## TcO2 [P21/c]
r2SCAN results
remark: With all its spins parallel, the crystal lies 119 meV per spin above this order in r2SCAN, which is far less than in the model. So its spins don't follow the model, and none of these values can be relied on
avg. spin mag. moment per Tc (own + induced): 1.92 μB

## CaFe4Ga8 [I4/mmm]
r2SCAN results
electron occupation of the 3d subshell per iron atom: 6.8
Fe 3d-band center vs. E_F (occupied states): -2.59 eV
electron occupation of the 4s subshell per gallium atom: 1.1
Ga 4s-band center vs. E_F (occupied states): -6.93 eV
electron occupation of the 4p subshell per gallium atom: 2.3
Ga 4p-band center vs. E_F (occupied states): -4.09 eV

## Ti8C3ON3 [R-3m]
r2SCAN results
ε_2^inter(3 eV): 10
ε_2^inter(5 eV): 7.5

## CuNi2Sr [R-3m]
r2SCAN results
ρλ product along the least favorable axis: 33.5 ×10⁻¹⁶ Ω m²
transport spin polarization: 30 %